First-principles data

HISS gives a near-interface N dangling bond back-bonded to two Si for Si3N4 on polar GaN faces (3.3 Å from the Ga-face GaN (0001) interface (interface 1) into the amorphous Si3N4) (remark: one site in one model; the defect moves or rebonds away from this site; the same calculation in HSE06 missed its lab check) a transition level above valence band of GaN (0/-1) of 1.04 eV.
DFT-HSE06 gives a Ga vacancy near the interface of Al2O3 on GaN(0001) (1.6 Å into the GaN from interface 2, the N face, (000-1), of GaN against Al2O3, at a site bonded to 4 N) (remark: one site in one model; a metastable level; the defect moves or rebonds away from this site; this method missed its lab check) a transition level above valence band of GaN (+2/+1) of 1.88 eV, a transition level below conduction band of GaN (+2/+1) of 1.33 eV, a transition level above valence band of amorphous Al2O3 (+2/+1) of 3.33 eV, a transition level below conduction band of amorphous Al2O3 (+2/+1) of 2.10 eV, a transition level above valence band of GaN (+2/0) of 1.52 eV and a transition level above valence band of GaN (+1/0) of 1.16 eV.
DFT-r2SCAN gives interstitial hydrogen near the interfaces of SiO2 with the two polar faces of GaN (in the GaN layer, 5.0 Å from its Ga-polar (0001) boundary with SiO2 (interface 1), +1 state bonded to 1 N, -1 state to 3 Ga) (remark: one site in one model; one charge is only metastable; the same calculation in HSE06 missed its lab check) a transition level above valence band of GaN (+1/0) of 3.10 eV.